Computed values

Compound & Symmetry & Case & Theory & Remark & Result \\
\hline
PdTa2Te6 & C2/m & neutral Ta vacancy, 27-atom cell & rVV10 & - & density of states N(E) averaged over approximately EF ± 0.4 eV 0.479 states/eV per atom \\
Fe5Pt2Ni & Pbam & neutral Ni vacancy, 32-atom cell, from the pure elements & DFT (r2SCAN) & - & E_f 1.66 eV \\
ordered MoSSe0.5Te0.5 & - & Br replacing Se in a sheet, site fraction 1/6 & HISS & doubtful & calculated largest energy gap near the Fermi level 1.243 eV; calculated gap between the highest occupied and lowest unoccupied levels 1.243 eV \\
Sc3AsS2 & C2/m, #12 & - & DFT-PBEsol & - & ΘD (elastic) 481.9 K \\
ordered Cd0.75Zn0.25S0.75Te0.25 & P3m1, #156 & Mn replacing Zn, site fraction 1/4 & r2SCAN+rVV10 & - & net spin magnetic moment per cell 5 μB; highest spin moment of any atom 4.426 μB \\
MnAl2Ge & - & slab model of the (001) surface, ≈8-Å-thick layer with the outermost Al substituted by Ga, indices in the ordered crystal's lattice basis & PBEsol+DMFT & - & largest screened d-shell local moment in the paramagnetic phase 1.962 μB; maximum equal-time d-shell moment 2.594 μB \\
MgGa2Se2Te2 & P1, #1 & - & DFT (LDA) & - & harmonic mean of the directional hole effective masses 0.587 m₀ \\
GeSiC & I41md, #109 & - & PET-OMat-S (machine-learned potential) & - & formation energy per atom 0.40 eV atom⁻¹ \\
GaAl7As4Sb4 & R3m & Sn substituting for Sb (site 2 of 4), 1 in 12 & PET-OMAD-S (machine-learned potential) & - & substitution energy 0.77 eV \\
Co2AgCu(100) surface & I4/mmm, #139 & 7.1 Å thick film & EAM (force field) & - & γ_surf 1.49 J/m^2 \\
ScNiC2 & - & (100) film, about 8 Å thick, with Fe for the outermost Ni & HISS & - & calculated VBM–CBM gap 0.00 eV \\
Bi3SbSe6 & P21/m & (010) surface, 4.1 Å film & HSE12s & - & calculated min. direct gap 2.134 eV \\
CuZn3Ga & Cmcm & - & PET-MAD-S 1.6 (machine-learned potential) & - & formation energy per atom -0.04 eV atom⁻¹ \\
Al6PAs5 & P-4m2 & neutral Al vacancy (site 3 of 3), 48-atom cell & DFT (LDA) & - & calculated gap between the highest occupied and lowest unoccupied levels 0.000 eV \\
TaW6 & R-3, #148 & - & r2SCAN+rVV10 & doubtful: it includes the strain energy of another functional's geometry & formation energy per atom -0.05 eV atom⁻¹ \\
Ta2Al & I41/amd, #141 & W replacing Ta (next to 6 Al and 6 Ta), site fraction 1/16 & DFT (r2SCAN) & - & substitution energy 0.69 eV \\
L12 VCo3 & - & Fe replacing Co, site fraction 1/24 & DFT (r2SCAN) & doubtful: the cells may be in different spin or electronic states, so their differences needn't come from the stated change & density of states N(E) averaged over approximately EF ± 0.4 eV 0.732 states/eV per atom; spin polarisation near the Fermi level -84.81 %; net spin magnetic moment per cell 15.68 μB; highest spin moment of any atom 2.402 μB \\
cubic perovskite BaMoO3 & Pm-3m & Te substituting for Mo, 1 in 8 & DFT (r2SCAN) & doubtful: the cell's symmetry or starting geometry may have kept it from a lower structure & substitution energy 5.44 eV \\
CaPdAgZn & R3m, #160 & - & r2SCAN+SOC & - & volume per atom 20.7 Å^3/atom \\
Rb2NbCl6 & Fm-3m & (111) surface, 11.5 Å film & r2SCAN+SOC & - & work function Φ 3.96 eV \\
V6CrRu5 & Immm, #71 & - & DFT-PBEsol & - & K0 273 GPa \\
ZrScPd16 & C2/m, #12 & - & DFT-PBEsol & - & density of states N(E) averaged over approximately EF ± 0.4 eV 0.948 states/eV per atom; energy relative to the composition-weighted average of ScPd8 and ZrPd8 in their I4/mmm forms -0.078 meV per atom \\
ordered GaAs0.4Sb0.6(100) surface & I-4m2, #119 & 8.4 Å thick film & HSEsol & - & calculated min. direct gap 1.088 eV \\
HfPd4In3 & I4/mmm, #139 & - & SevenNet-0 (machine-learned potential) & doubtful: it relaxed to a cell whose proportions differ from the given one's by over 8% & K0 129 GPa \\